DFT results

[GGA-PBEsol] wurtzite Al0.67Sc0.33N with Zn on 12.5% of the cation sites and compensating vacancies on 4.17% of the N sites, stress-free, one quasi-random Al26Sc16Zn6N46 cell, uniform polarization reversal through the layered hexagonal structure (remark: not checked against measurements): activation barrier for ferroelectric switching = 32.1 meV per formula unit, energy of the polarization-reversed state with respect to the starting state, for a fixed dopant arrangement = 21.7 meV per formula unit
[transition-state theory on PBEsol with r2SCAN+rVV10's prefactor] single W adatom on Au(1 ML, pseudomorphic)/Ru(0001) (remark: not checked against measurements; the adatom is metastable, as it's lower once it enters or rearranges the surface; functionals disagree on its spin; the added element's arrangement is assumed; the prefactor is assumed, and may be tenfold off): exchange rate per path with a surface atom at 25 °C = 34000 s⁻¹, exchange rate per path with a surface atom at 100 °C = 1.3e+06 s⁻¹, exchange rate per path with a surface atom at 250 °C = 8.1e+07 s⁻¹, exchange rate per path with a surface atom at 400 °C = 8e+08 s⁻¹
[RPA on r2SCAN's orbitals] an extra K atom in amorphous LaAlO3, charge +1, mean over cells (remark: not checked against measurements; a learned potential made the glass; from 1 of 2 cells): change from r2SCAN in the barrier to migrate 10 Å from the lowest site = 0.08 eV
[HSE] H-decorated O vacancy near the interface of amorphous Al2O3 on amorphous InGaZn4O7, 0.4 Å into the a-Al2O3 from interface 2 (remark: one site in one model; a nearby site is lower; a lower state of another sort isn't counted; includes a wider rearrangement of the stack; an unsure charge correction; a lower structure may be missing; the passivant doesn't stay bonded at the defect; not checked against measurements): Eb(H) referenced to H interstitial 4.5 Å inside a-Al2O3, bound > 0, EF = EV of a-InGaZn4O7 = 0.70 eV, Eb(H) referenced to H interstitial 4.5 Å inside a-Al2O3, bound > 0, EF = EC of a-InGaZn4O7 = 0.70 eV
[PBE0-D3(BJ) on r2SCAN+rVV10 geometries] a-C:H with 36 at.% H (modeled as C96H54), one Ne atom, at the minimum-energy site of one simulation cell, centre 2.61 Å from the closest atom of the guest-free glass, closest contact Ne···H = 2.61 Å (remark: not checked against measurements; the glass is a bond-switching model): solution energy (relative to the free gas, negative if bound) = -0.09 eV
[GGA-PBEsol] Sc-site Ni at the [001] symmetric tilt Σ5 (210) boundary in the L1₂ intermetallic Al3Sc, solute concentration at the boundary of 1 atom/1.12 nm² (remark: not checked against measurements; the solute relaxes over 1 Å off that site): E_seg at the most stable segregation site, relative to a substitutional site in bulk Al3Sc (negative if bound) = -1.13 eV
[r2SCAN + Boltzmann transport with electron-phonon scattering] Au2Be in I4/mmm (remark: this method missed its lab check on Hall coefficients for a constant mean free path; the functionals disagree on the Hall coefficient's sign): ordinary RH (B ∥ a, B → 0, 295 K) = -0.575 ×10⁻¹⁰ m³/C, low-field ordinary RH (295 K, H ∥ c) = -0.167 ×10⁻¹⁰ m³/C, orientation-averaged normal Hall coefficient at 295 K (low field, negative for n-type conduction) = -0.439 ×10⁻¹⁰ m³/C, Hall mobility μH limited by electron-phonon scattering (T = 295 K, from orientationally averaged quantities) = 5.4 cm2/V·s
[r²SCAN] InGaZnO4 quenched into the amorphous state at 270 K ps⁻¹, 9 O atoms (those within 4 Å of the defect) at interstitial H (charge -1; as H on metal; nearest metals Ga at 1.6 Å, Ga at 2.3 Å, In at 2.5 Å, Ga at 3.0 Å and Ga at 3.2 Å) (remark: not checked against measurements; a learned potential made the glass; usually not the lowest form at this charge; without the cell's charged background, about 0.2 eV higher per unit of positive charge): average defect-induced change in the initial-state O 1s binding energy of the same atoms = -0.09 eV
[ωB97X-D3(BJ)] transition state of the gas-phase protolysis Cu(acac)2 + N2H4 → Cu(NH2NH)(acac) + Hacac, doublet path; Hacac: acetylacetone (enol), acac: acetylacetonate: length of the forming H–O bond = 1.12 angstrom, H–O Mayer bond order (forming bond) = 0.69
[r2SCAN + Boltzmann transport] CaNiN in P4_2/mmc (remark: this method missed its lab check): phonon-limited electrical resistivity along a at 373 K = 3.67 μΩ-cm, c-axis phonon-limited resistivity at 373 K = 156 μΩ-cm, phonon-limited electrical resistivity at 373 K, averaged over directions = 5.44 μΩ-cm
[GGA-PBEsol] amorphous SiO2 surface with 4.1 OH groups per nm², band of the Si-O stretch of OH bonded to Si (mixed with the bend of OH bonded to Si; motion of the slab's own bonds; the highest in wavenumber of 3 such; one mode per cell) at the reacting site after the step O-SiHCl2* + H2O → O-SiHCl(OH)* + HCl (earlier: SiHCl3 binds at O-H and loses Cl as HCl), 1.5 nm² supercell (remark: such values missed their lab check in r2SCAN+rVV10; one small patch, and a learned potential made the glass; the product may have lower forms): harmonic frequency = 1031 cm⁻¹
[ωB97M-V/SMD//B3LYP-D4] the aqueous cleavage of the Si-Si bond of Si(OH)3-SiH3 (a cluster model of silicon) by HF2⁻, 3 further explicit waters, etchant at 1 mol/L, associative path (remark: this method missed its lab check): Gibbs free energy barrier at 25 °C (largest rise from the reactants or any preceding minimum) = 46.7 kJ/mol, log10 of the reaction rate per bond in 1/s from the Eyring equation at 25 °C with 1 M etchant = 4.6, Eyring log(k2/M⁻¹ s⁻¹) per bond at 25 °C and infinite dilution = 4.6
[r2SCAN + T-matrix] β-SiC, point defect O_C, q = +1, spin S = 1/2 (remark: not checked against measurements; the defect's scattering is probably a little low; a weak resonance can come from the cell's size; leaves out scattering by the defect's spin or reorientation): resonance frequency for phonon scattering = 4.5 THz
[r2SCAN+rVV10//rev-vdW-DF2] the reaction HI* + O* → OH* + I* on Ni/Si-terminated NiSi(010) (axes b < a < c) (remark: not checked against measurements): reaction energy for separately adsorbed reactants and products = -1.31 eV
[r2SCAN+rVV10] amorphous Al2O3 with 7.2 OH per nm², HfCl4 adsorbed on a full inhibitor layer of (dimethylamino)trimethylsilane (bound by SiMe3(NMe2) + H* → SiC3H9* + C2H7N; 2.7 per nm²), less one molecule per cell,, 1.11 nm² cell (remark: not checked against measurements; one patch of a glass that a learned potential made; the slab has a lower form): molecular E_ads, negative for exothermic adsorption = -1.83 eV
[PBEsol ΔSCF on r2SCAN+rVV10 geometries] bare Mo(110) slab, C atom (bonded to 3 H and C; C-C 1.50 Å) of intact adsorbed acetone, surface coverage 0.89 nm⁻² (remark: not checked against measurements): core-level C 1s binding-energy shift (relative to C bonded to 3 H and C in gaseous acetone, after adding the adsorbate-free surface's work function) = -1.75 eV
[harmonic transition-state theory on optB88-vdW//rev-vdW-DF2] the reaction CH2CN* + O* → CHCN* + OH* on Ni(111) (remark: the same calculation in rev-vdW-DF2 missed its lab check on barriers): common logarithm of the rate constant of the forward reaction in s⁻¹ per site, at 200 °C and unit coverages = -0.7, common logarithm of the rate constant of the forward reaction in s⁻¹ per site, at 300 °C and unit coverages = 1.7, common logarithm of the rate constant of the forward reaction in s⁻¹ per site, at 400 °C and unit coverages = 3.3, 300 °C reverse rate constant per site at unit coverages, log10(k/s⁻¹) = 4.7
[ωB97M-V/SMD//B3LYP-D4] the aqueous cleavage of the Si-N bond of Si(OH)3-NH2 (a cluster model of silicon nitride) by F⁻, 1 further explicit water, etchant at 1 mol/L, associative path (remark: this method missed its lab check; with so few waters the separated reactants lie too high, so the etchant seems too reactive): electronic energy change from the isolated reactants to intermediate 3 (adduct) = -59.6 kJ/mol, relative electronic energy of TS4 (Si–N bond breaking, separated reactants set to zero) = -50.9 kJ/mol, electronic energy change from the isolated reactants to the product complex = -88.6 kJ/mol
[CCSD(T)//ωB97X-D3(BJ)] the gas-phase dissociative electron attachment e⁻ + SiF3(O2CH) → SiF2(O2CH) + F⁻ (remark: not checked against measurements): thermodynamic threshold (T = 0 K) = 3.51 eV
[RPBE on r2SCAN geometries] CoAl in Pm-3m, shear displacement of 1/2[1-11] across the (110) slip plane, stretched by 3% perpendicular to the plane, with the work term for that constant stress included (remark: not checked against measurements): γ_usf, relaxed parallel as well as perpendicular to the slip plane = 904 mJ/m²
[optB88-vdW//r2SCAN+rVV10] adsorbate-free Si(100) with p(2×2) dimer buckling, reaction SiH3Cl → SiH3* + Cl*, 1.18 nm² surface unit cell (remark: not checked against measurements): energy of the adsorbed products relative to the separated reactants = -2.24 eV
[ωB97M-V//ωB97X-D3(BJ)] gaseous MoOBr2, name: dibromooxomolybdenum: weight of Mo-centered 4d orbitals in the vertical-ionization hole orbital = 59 %, weight of Br-centered 4p orbitals in the vertical-ionization hole orbital = 39 %, √⟨r²⟩ of the orbital emptied upon vertical ionization = 1.8 angstrom
[ωB97M-V/SMD//B3LYP-D4] aqueous cleavage of the Ge-Ge bond of GeH2(GeH3)-GeH3 (a cluster model of germanium) by HF with H3O⁺, direct mechanism with no adduct intermediate, 3 additional explicit waters, preformed etchant complex at 1 mol/L (remark: this method missed its lab check; ωB97M-V's barriers for Ge and SiGe are far above those from measured etch rates): Gibbs free energy barrier at 25 °C (largest rise from the reactants or any preceding minimum) = 175.6 kJ/mol, log10 of the Eyring rate constant per bond (s⁻¹) at 25 °C and 1 M preassociated etchant = -18.0
[scalar-relativistic Hartree-Fock] an isolated pair of neutral Br and Os atoms, lowest electronic state found, relative to the separate atoms (remark: not checked against measurements): V(r = 0.35 Å) = 9075.4 eV, V(r = 0.4 Å) = 6224.5 eV, V(r = 0.45 Å) = 4395.1 eV, V(r = 0.5 Å) = 3141.1 eV, V(r = 0.6 Å) = 1642.9 eV, V(r = 0.7 Å) = 925.6 eV
[HSE06 on r2SCAN geometries] amorphous multicomponent oxide with In, Ga and Zn cations in a mole ratio of 1:3:2, O atom (neighbours Ga at 1.85 Å (which has 3 O), Zn at 1.91 Å (5 O), Ga at 2.15 Å (5 O), In at 2.28 Å (6 O); 3.18 Å from the defect) at an O vacancy holding one H (charge 0; as H on metal; the missing O was bonded to 2 Ga and 1 Zn; nearest metals Ga at 1.8 Å, Ga at 1.9 Å, Zn at 2.6 Å, Ga at 3.5 Å and Zn at 3.6 Å) (remark: a learned potential made the glass; this form is never the stable one in HSE06): atomic s spin population ρs in the PAW sphere = 0.006 electrons, α minus β p-electron population in the atom's PAW sphere = 0.047 electrons
[HSE06 on r2SCAN+rVV10 geometries] a free-standing (110) film of 8 cation layers cut from monoclinic (P21/c) ZrO2, with 3 × (O replaced by NH) on each face per 39 Å² cell (remark: not checked against measurements; sensitive to the arrangement of H): abs. face-to-face vacuum-level offset = 0.00 eV, ionization energy shift with respect to the bare film (referenced to the bulk band edge, average of both faces) = -0.72 eV
[r2SCAN-D4//ωB97X-D3(BJ)] gas-phase ion-pair formation e⁻ + SnH3(OMe) → SnH3⁻ + OCH3⁺ (rearranged) + e⁻ (remark: not checked against measurements): thermodynamic threshold (T = 0 K) = 8.62 eV
[scalar-relativistic r2SCAN] magnesium–lanthanum neutral-atom pair in isolation, for the lowest-energy unrestricted determinant found: twice the total spin projection (2S_z) at 0.6 Å = 3, twice the total spin projection (2S_z) at 0.7 Å = 5, twice the total spin projection (2S_z) at 0.8 Å = 5, twice the total spin projection (2S_z) at 0.9 Å = 5, twice the total spin projection (2S_z) at 1 Å = 5, twice the total spin projection (2S_z) at 1.1 Å = 5
[r2SCAN+rVV10//rev-vdW-DF2] reaction Ir(cyclo[CH2CHCHCHCHCH])(MeCp)* → Ir(MeCp)* + cyclo[CH2CHCHCHCHCH]* on Ir(111) (remark: this method puts whole depositions too far uphill): reaction energy for separately adsorbed reactants and products = -0.84 eV
[ωB97X-D3(BJ)] transition state for MoOF4 + Si(OCH3)(OSiH3)3 → MoO(CH3O)F3 + SiF(OSiH3)3 in the gas phase, singlet path; second reactant: a molecular model of a methoxy group; surface modeled: silica: r_Mo–F (breaking bond) = 2.14 angstrom, MBO(Mo–F) for the breaking bond = 0.29, r_Si–O (breaking bond) = 1.87 angstrom, MBO(Si–O) for the breaking bond = 0.58, length of the forming Mo–O bond = 2.00 angstrom, Mo–O Mayer bond order (forming bond) = 0.58
[RPBE//PBE0-D3(BJ)] gas-phase reaction SiH3N(C(CH3)(NCH3))(CH3) → SiH3N(C(CH3)(N))(CH3) + CH3 (remark: not checked against measurements): 298 K enthalpy of reaction = 291.8 kJ/mol
[ωB97M-V/SMD//B3LYP-D4] the aqueous reaction H2O2 + GeH2(OH)(GeH3) → H2O + GeH2(OOH)(GeH3), undissociated molecules at 1 mol/L in pure water, no explicit solvent (remark: checked against only a few measurements): reaction Gibbs energy ΔrG at 25 °C = 6.1 kJ/mol, electronic reaction energy ΔE = -5.8 kJ/mol